We ran HSE06 on NaAgTa2N4 (#82) (remark: doubtful: it includes the strain energy of another functional's geometry) and found that its mixing energy relative to NaTaN2 and AgTaN2 in the I-42d structure is -1.203 meV/atom.